{"compound": "gaseous CoCl2(NH3)⁺", "system": "quintet, cation of: amminedichlorocobalt", "method": "ωB97X-D3(BJ)", "zero-point energy EZP [eV]": 1.139, "lowest harmonic wavenumber ν̃_min [cm-1]": 57, "harmonic wavenumber of the highest-frequency mode [cm-1]": 3557}
{"compound": "the gas-phase dissociative electron attachment e⁻ + CClBr2I → CClBr2 + I⁻", "method": "B2GP-PLYP-D3(BJ)//ωB97X-D3(BJ)", "remark": "not checked against measurements", "thermochemical threshold Eth(0 K) [eV]": -1.25}